Computed values

compound & space group & method & result \\
\hline
Mn2FeSi & F-43m, no. 216 & r2SCAN & Mn 3d orbital occupancy per atom 5.8; barycentre of the filled part of the Mn 3d band referenced to the Fermi energy -2.79 eV; Fe 3d orbital occupancy per atom 7.1; barycentre of the filled part of the Fe 3d band referenced to the Fermi energy -1.95 eV; Si 3p orbital occupancy per atom 3.2; barycentre of the filled part of the Si 3p band referenced to the Fermi energy -4.68 eV \\
Cu2ScO4 & I41/a, no. 88 & r2SCAN & compression modulus 187 GPa \\
MgZr2Ru5Si2 & P4/mbm, no. 127 & r2SCAN & electronic DOS at the Fermi energy 0.47 per eV per atom \\
Au8In2Sb & C2/m, no. 12 & r2SCAN & electronic DOS at the Fermi energy 0.28 per eV per atom \\
TmAgPb & P-62m, no. 189 & r2SCAN & interband imaginary permittivity ε″ at 0.5 eV 22; interband imaginary permittivity ε″ at 0.75 eV 18; interband imaginary permittivity ε″ at 1 eV 21; interband imaginary permittivity ε″ at 1.25 eV 27; interband imaginary permittivity ε″ at 1.5 eV 27; interband imaginary permittivity ε″ at 2 eV 21 \\
PdP2 & C2/c, no. 15 & r2SCAN & single-crystal elastic constant C44 98.0 GPa; single-crystal elastic constant C55 101 GPa; single-crystal elastic constant C66 42.3 GPa; single-crystal elastic constant C15 -40.2 GPa; single-crystal elastic constant C25 -7.2 GPa; single-crystal elastic constant C35 -63.5 GPa \\
NbRh4Pt4 & I4/mmm, no. 139 & r2SCAN & reflectance trough wavelength 550 nm; minimum reflectance of the dip 65 % \\
Cd3In2Cl8 & C2/m, no. 12 & r²SCAN+rVV10 & mean Bader charge on cadmium atoms 1.22 e; mean Bader charge on indium atoms 0.83 e; mean Bader charge on chlorine atoms -0.66 e \\